Computed values

Within rVV10, LiMo3Se6 (space group P-3m1, #164) (remark: doubtful: it includes the strain energy of another functional's geometry) is found to have a formation energy from the elements of -0.41 eV per atom. Mn2NiPdSb2 (space group R3m, #160) was studied in PBEsol, where its formation energy from the elements equals -0.18 eV per atom. Within PBE, Nb6PtPd (space group P4/mmm, #123) is found to have a formation energy from the elements of -0.21 eV per atom. RuNbO4 (space group Cmmm, #65) was studied in SCAN (remark: doubtful: it includes the strain energy of another functional's geometry), where its formation energy from the elements equals -2.11 eV per atom.